Calculated properties

## IGZO in P2/m, defect pair of the O vacancy and Sn at the Ga position (V_O–Sn_Ga), Ga and Zn ordered in rows, charge +1, on the O site with 2 Ga at 1.88 to 2.15 Å and 2 Zn at 1.97 Å, atom: Zn with 4 O at 1.96 to 2.23 Å, 2.0 Å from the defect
r²SCAN ΔSCF results
remark: such values missed their lab check, which had only other elements
Zn 2p XPS chemical shift relative to the defect-free host: 0.76 eV
Zn 2p initial-state CLS vs. defect-free bulk: 1.22 eV
core-hole screening component of the zinc 2p XPS chemical shift vs. the defect-free crystal: -0.46 eV

## amorphous In-Ga-Zn oxide (In:Ga:Zn = 1:3:2), Ga atom (neighbours O at 1.80, 1.84 and 1.84 Å; nearest metal Ga at 3.01 Å; 1.86 Å from the defect) with the most spin in its sphere at an O vacancy (charge +1; the missing O was bonded to 1 In and 2 Ga; nearest metals Ga at 1.8 Å, Ga at 1.9 Å, In at 2.7 Å, Zn at 3.4 Å and In at 3.5 Å)
HSE06 on r²SCAN geometries results
remark: not checked against measurements; a learned potential made the glass; this method's Ga and In couplings were 30 to 70% too small in two measured radicals; the isotropic part lacks core polarization; this form is never the stable one in HSE06
isotropic average Tr(A)/3 of the ⁶⁹Ga hyperfine tensor: 824 MHz
principal value of A(⁶⁹Ga) with the smallest magnitude: 771 MHz
⁶⁹Ga HFC tensor principal value of intermediate magnitude: 772 MHz
⁶⁹Ga hyperfine tensor eigenvalue of greatest magnitude: 930 MHz

## gas-phase ion-pair formation e⁻ + Si(OMe) → Si⁻ + OCH3⁺ (rearranged) + e⁻
B2GP-PLYP-D3(BJ)//ωB97X-D3(BJ) results
remark: not checked against measurements
thermochemical threshold at 0 K: 10.46 eV

## gas-phase dissociation GaCl(NMe3)⁺ → GaCl⁺ + NMe3
ωB97M-V//ωB97X-D3(BJ) results
remark: not checked against measurements
energy of dissociation at 0 K: 2.76 eV

## interstitial La in amorphous Si3N4, charge +3, Fermi level at mid-gap, mean over cells' lowest sites
r²SCAN+rVV10 on r²SCAN geometries results
remark: not checked against measurements; a learned potential made the glass; the guest binds to a flaw of the glass in some cells
E_sol (ref. bulk La): -0.89 eV
solution energy relative to a free La atom: -5.10 eV

## amorphous Si3N4 surface with 4.3 NH2 nm⁻² and 4.3 NH nm⁻², reaction [C5H9O2]* + Hf(NMe2)4 → NMe2* + [C5H9O2]Hf(NMe2)3 (Hf(NMe2)4 = tetrakis(dimethylamido)hafnium) at a full inhibitor layer of pivalic acid (bound by tBuCOOH + NH2* → C5H9O2* + NH3; 3.4 per nm²), 1.16 nm² cell, gas at 10 Pa
transition-state theory on ωB97M-V//r²SCAN+rVV10 results
remark: not checked against measurements; from a constrained structure, not a true saddle; its edge-sharing tetrahedra may be unusually reactive; one patch of a glass that a learned potential made; other bonds change too; the slab has a lower form; with estimated vibrations
kB T² d ln k/dT for the reaction from the adsorbed state at 250 °C: 5.69 eV
log10(k/s⁻¹) from the adsorbed state at 250 °C: -46.2
decadic logarithm of the reaction probability per incident molecule at 250 °C: -59.1

## amorphous HfO2 with 6.7×10¹⁴ OH/cm², reaction C4H12NOSi* + H2 → C4H13NOSi + H* at a full inhibitor layer of bis(dimethylamino)dimethylsilane (bound by SiMe2(NMe2)2 + H* → SiC4H12N* + C2H7N; 1.7 per nm²), 1.19 nm² cell, gas at 10 Pa
transition-state theory on rev-vdW-DF2//r²SCAN+rVV10 results
remark: r2SCAN+rVV10 missed its lab check on layers' densities and losses; one patch of a glass that a learned potential made
kB T² d ln k/dT for the reaction from the adsorbed state at 250 °C: 1.45 eV
log10(k/s⁻¹) from the adsorbed state at 250 °C: -5.2
log kb (base 10, backward reaction, s⁻¹) at 250 °C: 9.0
Arrhenius desorption energy E_des of the gaseous product, T = 250 °C: 1.33 eV
log10 of the first-order rate constant for desorption of the gaseous product in s⁻¹ at 250 °C: 6.5
decadic logarithm of the reaction probability per incident molecule at 250 °C: -19.9

## gas-phase dissociative electron attachment e⁻ + TiMeCl3 → TiMeCl2⁻ + Cl
ωB97M-V//ωB97X-D3(BJ) results
remark: not checked against measurements; unsure, as CCSD(T) disagrees
thermochemical threshold at 0 K: 2.41 eV